Simulation summary

Within PET-MAD-S 1.6 (machine-learned potential), Ca3WN3 [P63/m] is found to have a shear modulus (Hill average) of 24.59 GPa, a Young's modulus (Hill average) of 65.08 GPa, an elastic constant C11 of 73.71 GPa, an elastic constant C12 of 55.72 GPa, an elastic constant C13 of 37.32 GPa and an elastic constant C33 of 159.0 GPa.
Within MACE-MPA-0 (machine-learned potential), VMoSi [P-62m] is found to have a shear modulus (Hill average) of 77.03 GPa, a Young's modulus (Hill average) of 204.0 GPa, an elastic constant C11 of 323.9 GPa, an elastic constant C12 of 175.3 GPa, an elastic constant C13 of 117.0 GPa and an elastic constant C33 of 287.4 GPa.
Co7Cu3 [Amm2] was studied in PET-OMat-S (machine-learned potential), where its shear modulus (Hill average) equals 74.22 GPa, its Young's modulus (Hill average) equals 195.4 GPa, its highest zone-centre vibration of the computed cell equals 275.2 cm⁻¹, its Poisson's ratio (Hill average) equals 0.316, its longitudinal speed of sound in a polycrystal equals 5.538 km/s and its transverse speed of sound in a polycrystal equals 2.872 km/s.
Within SevenNet-0 (machine-learned potential), Ta4Pt4Si3Ge [Pm] is found to have a shear modulus (Hill average) of 9.07 GPa, a Young's modulus (Hill average) of 26.80 GPa, a highest zone-centre vibration of the computed cell of 372.9 cm⁻¹, a Poisson's ratio (Hill average) of 0.477, a longitudinal speed of sound in a polycrystal of 3.780 km/s and a transverse speed of sound in a polycrystal of 0.786 km/s.
Within PET-OMat-S (machine-learned potential), Co3NiMn4 [Im-3m] is found to have a shear modulus (Hill average) of 85.87 GPa, a Young's modulus (Hill average) of 219.2 GPa, a highest zone-centre vibration of the computed cell of 291.9 cm⁻¹, an energy of mixing from NiMn and CoMn in the Pm-3m structure of 0.231 meV/atom, a Poisson's ratio (Hill average) of 0.276 and a longitudinal speed of sound in a polycrystal of 5.903 km/s.
Within PBEsol, Y5Ru4Ga [P4/mmm] is found to have a shear modulus (Hill average) of 48.03 GPa, a Young's modulus (Hill average) of 125.7 GPa, an elastic constant C11 of 197.7 GPa, an elastic constant C12 of 69.44 GPa, an elastic constant C13 of 72.71 GPa and an elastic constant C33 of 160.1 GPa.
ScIn2CrO6 [R3] was studied in PET-OMat-S (machine-learned potential), where its shear modulus (Hill average) equals 71.16 GPa, its Young's modulus (Hill average) equals 186.5 GPa, its elastic constant C11 equals 276.9 GPa, its elastic constant C12 equals 140.5 GPa, its elastic constant C13 equals 110.6 GPa and its elastic constant C33 equals 219.2 GPa.
Within MACE-MPA-0 (machine-learned potential), TiVGe [P4/nmm] is found to have a shear modulus (Hill average) of 75.43 GPa, a Young's modulus (Hill average) of 195.5 GPa, an elastic constant C11 of 208.9 GPa, an elastic constant C12 of 161.4 GPa, an elastic constant C13 of 91.81 GPa and an elastic constant C33 of 332.4 GPa.